Computed values

BaCaCuBiO5 in #99, potassium at the calcium position, 1/4 substitution
functional: GAM
remark: doubtful
net spin moment of the cell: 0.518 μB

(101)-oriented BaGaSbF surface in #129, d_slab = 8.3 Å
functional: PBEsol
surface energy: 0.4 J/m²